Calculated properties

1. Fe2Pd4CuPt (Cmmm), at 12 GPa: PBEsol+DMFT max. long-lived d moment (PM state) 2.933 μB, max. d-shell μ_inst 3.048 μB
2. NiAs-type titanium monoarsenide, at 6 GPa: PBEsol+DMFT max. long-lived d moment (PM state) 0.189 μB, max. d-shell μ_inst 1.606 μB, quasiparticle mass renormalization 1.220
3. V2Fe intermetallic (P-3m1), at 7.5 GPa: PBEsol+DMFT max. long-lived d moment (PM state) 0.159 μB, max. d-shell μ_inst 1.860 μB, quasiparticle mass renormalization 1.274
4. SrAgNiZn intermetallic (R3m): PBEsol+DMFT max. long-lived d moment (PM state) 0.108 μB, max. d-shell μ_inst 0.910 μB, quasiparticle mass renormalization 1.258
5. TiSi2C3 (P63mc), +3% uniaxial strain parallel to [0001]: PBEsol+DMFT max. long-lived d moment (PM state) 0.000 μB, max. d-shell μ_inst 1.462 μB
6. rhodium bromide (C2/m): PBEsol+DMFT max. long-lived d moment (PM state) 0.025 μB, max. d-shell μ_inst 1.133 μB
7. L12 Mn3Pt (Pm-3m): PBEsol+DMFT max. long-lived d moment (PM state) 3.771 μB, max. d-shell μ_inst 3.888 μB
8. gamma-CuTi-type TiAg: PBEsol+DMFT max. long-lived d moment (PM state) 0.074 μB, max. d-shell μ_inst 1.674 μB, quasiparticle mass renormalization 1.132
9. LaHfNi2 intermetallic (Amm2): PBEsol+DMFT max. long-lived d moment (PM state) 0.039 μB, max. d-shell μ_inst 1.033 μB, quasiparticle mass renormalization 1.093
10. ZrNiCu4 intermetallic (F-43m), in the unit cell of ZrAuCu4: PBEsol+DMFT max. long-lived d moment (PM state) 0.077 μB, max. d-shell μ_inst 1.004 μB, quasiparticle mass renormalization 1.134
11. ZrTiBSe (R3m): PBEsol+DMFT max. long-lived d moment (PM state) 0.052 μB, max. d-shell μ_inst 1.553 μB, quasiparticle mass renormalization 1.067
12. ordered Ta0.5Nb0.5V5 (C2/m): PBEsol+DMFT max. long-lived d moment (PM state) 0.375 μB, max. d-shell μ_inst 1.933 μB, quasiparticle mass renormalization 1.345
13. Ni2AuGa intermetallic (Cmmm): PBEsol+DMFT max. long-lived d moment (PM state) 0.088 μB, max. d-shell μ_inst 0.989 μB, quasiparticle mass renormalization 1.478
14. MoNiAl intermetallic (P-6m2): PBEsol+DMFT max. long-lived d moment (PM state) 0.272 μB, max. d-shell μ_inst 1.802 μB, quasiparticle mass renormalization 1.323
15. CsCl-type rhodium aluminide, -2% isotropic strain within the (110) plane: PBEsol+DMFT max. long-lived d moment (PM state) 0.020 μB, max. d-shell μ_inst 1.113 μB, quasiparticle mass renormalization 1.068
16. nickel diselenide (P-3m1): PBEsol+DMFT max. long-lived d moment (PM state) 0.077 μB, max. d-shell μ_inst 1.081 μB, quasiparticle mass renormalization 1.146
17. Mn2CoRu3Sn2 intermetallic (Fmmm): PBEsol+DMFT max. long-lived d moment (PM state) 3.614 μB, max. d-shell μ_inst 3.772 μB
18. TiTaSi (P4/nmm): PBEsol+DMFT max. long-lived d moment (PM state) 0.102 μB, max. d-shell μ_inst 1.630 μB, quasiparticle mass renormalization 1.118
19. titanium hafnium boride (TiHf2B6) (P6/mmm), in the unit cell of ScHf2B6: PBEsol+DMFT max. long-lived d moment (PM state) 0.069 μB, max. d-shell μ_inst 1.544 μB, quasiparticle mass renormalization 1.052
20. W2V2CN3 (Pm): PBEsol+DMFT max. long-lived d moment (PM state) 0.332 μB, max. d-shell μ_inst 1.769 μB, quasiparticle mass renormalization 1.276
21. V2Ir3In intermetallic (P4/mmm): PBEsol+DMFT max. long-lived d moment (PM state) 0.365 μB, max. d-shell μ_inst 1.859 μB, quasiparticle mass renormalization 1.280
22. Ru2Cu2Co intermetallic (Immm): PBEsol+DMFT max. long-lived d moment (PM state) 0.649 μB, max. d-shell μ_inst 1.607 μB, quasiparticle mass renormalization 1.603
23. RuPdP (P4/nmm), on the lattice of CoPdP: PBEsol+DMFT max. long-lived d moment (PM state) 0.139 μB, max. d-shell μ_inst 1.453 μB, quasiparticle mass renormalization 1.134
24. lanthanum cobalt silicide (LaCo2Si) (R-3m): PBEsol+DMFT max. long-lived d moment (PM state) 0.256 μB, max. d-shell μ_inst 1.412 μB, quasiparticle mass renormalization 1.401